First-principles data

As4S4TeSe (space group Imm2) / PBEsol+D3 (remark: doubtful: it relaxed to a cell whose proportions differ from the given one's by over 8%) / hole eff. mass (directional harmonic avg.) 0.424 m_e / excess enthalpy over a mechanical mixture of I41md As2S2Te and I41md As2S2Se 3.717 meV/atom
Al6PSb5 (space group Pm, #6) / mBJ / hole eff. mass (directional harmonic avg.) 0.252 m_e
LiNaCs2SiO4 (space group P1, #1) / GGA-PBE (remark: doubtful) / hole eff. mass (directional harmonic avg.) 6.223 m_e
WMoS4 (space group Pmmn), sheet, 2 layers / r2SCAN+rVV10 / hole eff. mass (directional harmonic avg.) 0.991 m_e